First-principles data

The reaction O-H* + InCp → O-In* + CpH (first ligand exchange) on ($\bar{1}$11) surface of monoclinic HfO$_2$, hydroxylated with 2.3 terminal and 2.3 bridging OH per nm² (calculated in a cell of 1.31 square nanometers) was studied in transition-state theory on HSE06-D3(BJ)//r2SCAN+rVV10 (remark: r2SCAN+rVV10 missed its lab check on barriers; other bonds change too), where its log10 of the first-order rate constant in s⁻¹ for barrier crossing from the adsorbed state at 300 °C equals 7.3 and its log10 of the first-order rate constant in s⁻¹ for barrier crossing from the adsorbed state at 400 °C equals 8.2.
The etch step (*Ge)2SiCl2 → the surface without it + SiCl2(g) (SiCl2 leaving; once the site has reacted with 1 HCl) on Cl-covered Si$_{0.5}$Ge$_{0.5}$(100) surface (2×1, 1 Cl on each dimer atom) (at the Si that starts bonded to Cl at 2.05, Cl at 2.07, Ge at 2.40 and Ge at 2.41 Å, whose 2.41 Å bond breaks, whose 2.40 Å bond breaks, 1.22 nm² cell) was studied in transition-state theory on r2SCAN+rVV10 (remark: this method missed its lab check on barriers; includes the strain of a crowded layer; one random arrangement of the alloy; the products lie above the transition state; the saddle may be that of another motion), where its barrier-crossing rate constant at 25 °C, expressed as log10(k/s⁻¹) equals -16.0, its barrier-crossing rate constant at 250 °C, expressed as log10(k/s⁻¹) equals -3.2 and its barrier-crossing rate constant at 600 °C, expressed as log10(k/s⁻¹) equals 3.7.
The reaction O-SnBr3* + H2O → O-SnBr2(OH)* + HBr (co-reactant's ligand exchange; following O-H* + SnBr4 → O-SnBr3* + HBr; the grafted Sn is bonded to one O and one OH of the surface) on hydroxylated bixbyite In$_2$O$_3$(111) with 3.4×10¹⁴ cm⁻² bridging OH groups (cell cross-section 1.78 nm² parallel to the surface) was studied in transition-state theory on rev-vdW-DF2//r2SCAN+rVV10 (remark: r2SCAN+rVV10 missed its lab check on barriers; a higher saddle may lie on the way; a lower path may exist; the barrier may be largely the molecule's release from another site; the products lie above the transition state), where its log₁₀ of the first-order rate constant for reaction from the adsorbed state, in s⁻¹, at 400 °C equals 4.0.
Within transition-state theory on r2SCAN+rVV10, the reaction N-H* + SiH3(NsBu2) → N-SiH3* + HNsBu2 (first ligand exchange; NsBu2 = di-sec-butylamido) on β-Si$_3$N$_4$(0001) slab with 6.0 NH$_2$ and 6.0 NH surface sites per nm² (calculated in a cell of 1.50 square nanometers) (remark: this method missed its lab check on barriers) is found to have a log10 of the first-order rate constant in s⁻¹ for barrier crossing from the adsorbed state at 100 °C of -5.2, a log10 of the first-order rate constant in s⁻¹ for barrier crossing from the adsorbed state at 200 °C of -1.5, a log10 of the first-order rate constant in s⁻¹ for barrier crossing from the adsorbed state at 300 °C of 0.9 and a log10 of the first-order rate constant in s⁻¹ for barrier crossing from the adsorbed state at 400 °C of 2.6.
The reaction Si-H* + Co(iPr-amd)2 → Si-Co(iPr-amd)* + HiPr-amd (ligand exchange on a hydrogen-ended surface; iPr-amd = N,N'-diisopropylacetamidinato) on Si(100)-(2×1) with H-Si-Si-H surface dimers (cell cross-section 1.18 nm² parallel to the surface) was studied in transition-state theory on r2SCAN+rVV10 (remark: not checked against measurements; crowded by its periodic images; the products lie above the transition state), where its log₁₀ of the first-order rate constant for reaction from the adsorbed state, in s⁻¹, at 100 °C equals 5.4, its log₁₀ of the first-order rate constant for reaction from the adsorbed state, in s⁻¹, at 200 °C equals 7.1, its log₁₀ of the first-order rate constant for reaction from the adsorbed state, in s⁻¹, at 300 °C equals 8.1 and its log₁₀ of the first-order rate constant for reaction from the adsorbed state, in s⁻¹, at 400 °C equals 8.9.
The reaction AsH2* → AsH* + H* (decomposition of an adsorbed fragment; the group's H moves to a surface As atom that is three or more bonds from its site) at two bonded surface atoms (In-AsH2 and As-H) on otherwise bare InAs(110) (cell cross-section 1.57 nm² parallel to the surface) was studied in transition-state theory on HSE06-D3(BJ)//r2SCAN+rVV10 (remark: r2SCAN+rVV10 missed its lab check on barriers; a higher saddle may lie on the way; the surface rearranged as it relaxed), where its log10[k(400 °C)/s⁻¹] equals 2.7, its log10[k(550 °C)/s⁻¹] equals 4.3 and its log10[k(700 °C)/s⁻¹] equals 5.4.
Within transition-state theory on HSE06-D3(BJ)//r2SCAN+rVV10, the reaction O-AlMe(OiPr)* + NH2 → O-Al(OiPr)(CH2)* + NH3 (hydrogen abstraction by a radical; following O-H* + AlMe2(OiPr) → O-AlMe(OiPr)* + CH4; the grafted Al is bonded to one O and one OH of the surface) on low-cristobalite SiO$_2$(101) carrying 4.9 single (Q³) SiOH groups per 100 Å² (calculated in a cell of 1.63 square nanometers) (remark: not checked against measurements; a higher saddle may lie on the way; a lower path may exist; depends by tenths of an eV on whether the radical is hydrogen-bonded; depends on whether the radical takes a hydrogen bond) is found to have a log10 of the first-order rate constant in s⁻¹ for barrier crossing from the adsorbed state at 300 °C of 6.8 and a log10 of the first-order rate constant in s⁻¹ for barrier crossing from the adsorbed state at 400 °C of 7.8.
Within transition-state theory on r2SCAN+rVV10, the reaction WF5* → WF4* + F* (further dissociation; following WF6 → WF5* + F*; the grafted W is bonded to one Ge of the surface) on bare Ge(100) surface with buckled (asymmetric) dimers ordered p(2×2) (cell cross-section 1.28 nm² parallel to the surface) (remark: not checked against measurements) is found to have a log10[k(100 °C)/s⁻¹] of 4.6, a log10[k(200 °C)/s⁻¹] of 6.3, a log10[k(300 °C)/s⁻¹] of 7.4 and a log10[k(400 °C)/s⁻¹] of 8.2.
The reaction Te(C2H5)2(g) → TeC2H5* + C2H5* (dissociative adsorption; TeC2H5 goes to the Ga atom and C2H5 to the As atom) at two bonded surface atoms (bare Ga and bare As) on clean GaAs (110) (cell cross-section 1.35 nm² parallel to the surface) was studied in transition-state theory on r2SCAN+rVV10 (remark: this method missed its lab check on barriers), where its log₁₀ of the first-order rate constant for reaction from the adsorbed state, in s⁻¹, at 400 °C equals -0.2, its log₁₀ of the first-order rate constant for reaction from the adsorbed state, in s⁻¹, at 550 °C equals 2.3 and its log₁₀ of the first-order rate constant for reaction from the adsorbed state, in s⁻¹, at 700 °C equals 4.0.
The reaction H2S → SH* + H* (dissociative adsorption) on InP(110) surface, no adsorbates or surface termination groups (cell cross-section 1.47 nm² parallel to the surface) was studied in transition-state theory on r2SCAN+rVV10 (remark: this method missed its lab check on barriers), where its log₁₀ of the first-order rate constant for reaction from the adsorbed state, in s⁻¹, at 400 °C equals 7.1.
The reaction N-H* + InMe3 → N-InMe2* + CH4 (first ligand exchange) on GaN (10$\bar{1}$0) facet with one Ga–NH$_2$ bond per top Ga and one N–H bond per top N (calculated in a cell of 0.99 square nanometers) was studied in transition-state theory on r2SCAN+rVV10 (remark: this method missed its lab check on barriers; a lower path may exist), where its log10 of the first-order rate constant in s⁻¹ for barrier crossing from the adsorbed state at 100 °C equals -3.8, its log10 of the first-order rate constant in s⁻¹ for barrier crossing from the adsorbed state at 200 °C equals -0.2, its log10 of the first-order rate constant in s⁻¹ for barrier crossing from the adsorbed state at 300 °C equals 2.1 and its log10 of the first-order rate constant in s⁻¹ for barrier crossing from the adsorbed state at 400 °C equals 3.8.
The etch step *Al + *OH + HF(g) + HF(g) → *Al-F + HF(g) + H2O(g) (HF turning OH into H2O, with a second HF as the proton's relay) on (10$\bar{1}$0)-oriented AlN with one Al–OH bond per surface Al and one N–H bond per surface N (computational cell spanning 0.93 nm² in the surface plane) was studied in transition-state theory on r2SCAN+rVV10 (remark: not checked against measurements; the products lie above the transition state; the surface is metastable, as it has a lower form), where its base-10 logarithm of the first-order rate constant in s⁻¹ for reaction of the adsorbed reactant at 25 °C equals 5.3, its base-10 logarithm of the first-order rate constant in s⁻¹ for reaction of the adsorbed reactant at 250 °C equals 8.2 and its base-10 logarithm of the first-order rate constant in s⁻¹ for reaction of the adsorbed reactant at 600 °C equals 9.6.
The reaction O-H* + AlEt3 → O-AlEt2* + C2H6 (first ligand exchange) on hydroxylated hexagonal La$_2$O$_3$(0001) at a coverage of 10.0 OH per nm² (cell cross-section 1.20 nm² parallel to the surface) was studied in transition-state theory on RPBE//r2SCAN+rVV10 (remark: r2SCAN+rVV10 missed its lab check on barriers), where its log₁₀ of the first-order rate constant for reaction from the adsorbed state, in s⁻¹, at 100 °C equals 2.0, its log₁₀ of the first-order rate constant for reaction from the adsorbed state, in s⁻¹, at 200 °C equals 4.2, its log₁₀ of the first-order rate constant for reaction from the adsorbed state, in s⁻¹, at 300 °C equals 5.6 and its log₁₀ of the first-order rate constant for reaction from the adsorbed state, in s⁻¹, at 400 °C equals 6.5.
Within transition-state theory on ωB97M-V//r2SCAN+rVV10, the ligand transfer F* + AlCl2(CH3) → Cl* + AlFCl(CH3), which hands Cl to a top Al atom (originally bonded to 2 O and 2 F) on fluorinated α-Al$_2$O$_3$(0001) with 10.2×10¹⁴ F/cm² (simulation cell with a 1.37 nm² cross-section parallel to the surface) (remark: r2SCAN+rVV10 missed its lab check on barriers; a higher saddle may lie on the way; a lower path may exist; the products lie above the transition state; the starting site has a lower form) is found to have a log10 of the first-order rate constant in s⁻¹ for reaction of the adsorbed reactant at 150 °C of 5.4, a log10 of the first-order rate constant in s⁻¹ for reaction of the adsorbed reactant at 250 °C of 6.8 and a log10 of the first-order rate constant in s⁻¹ for reaction of the adsorbed reactant at 350 °C of 7.7.
The reaction OH* + H2O2 → OOH* + H2O (surface group's replacement) on hydroxylated rutile SnO$_2$(110) with 4.7 terminal and 4.7 bridging OH groups per nm² (cell cross-section 1.29 nm² parallel to the surface) was studied in transition-state theory on HSE06-D3(BJ)//r2SCAN+rVV10 (remark: not checked against measurements; a lower path may exist; sensitive to the slab's thickness), where its log₁₀ of the first-order rate constant for reaction from the adsorbed state, in s⁻¹, at 300 °C equals 2.0 and its log₁₀ of the first-order rate constant for reaction from the adsorbed state, in s⁻¹, at 400 °C equals 3.5.
The reaction Ga(C2H5)2* → GaC2H5* + H* + C2H4(g) (β-hydride elimination; the group's β H atom goes to a surface Ga atom that is three or more bonds from its site) at two bonded surface atoms (Ga-H and P-Ga(C2H5)2) on otherwise bare GaP(110) surface (calculated in a cell of 1.25 square nanometers) was studied in transition-state theory on HSE06-D3(BJ)//r2SCAN+rVV10 (remark: not checked against measurements; the products lie above the transition state), where its lg(k/s⁻¹) for passage through the transition state at 400 °C equals 2.7, its lg(k/s⁻¹) for passage through the transition state at 550 °C equals 4.5 and its lg(k/s⁻¹) for passage through the transition state at 700 °C equals 5.7.